DFT results

formula	symmetry	functional	result
Na(N2H4)2(BH4)	Cc	DFT (r2SCAN)	hole mass (at 2° from the normal to the bc plane) 9.5 m_e; hole mass (at 2° from c) 10 m_e; hole mass (along b) 14 m_e
Pb2HgO2Br2	C2/m	r2SCAN+rVV10	hole mass (at 22° from the normal to the ab plane) 0.81 m_e; hole mass (along [10−1]) 1.1 m_e; hole mass (along b) 1.1 m_e
Fe7Ir	Im-3m	r2SCAN with spin–orbit coupling	orbital moments (spins along a, Ir) 0.035 μB
C12H10CdCl2N2O6	P21/c	r2SCAN+rVV10	field gradient Vzz (N) -7.40 ×10²¹ V/m²; field gradient's asymmetry (N) 0.22; quadrupole coupling size (N) 3.66 MHz; highest NQR line (N) 2.94 MHz; field gradient Vzz (Cd) 4.14 ×10²¹ V/m²; field gradient's asymmetry (Cd) 0.57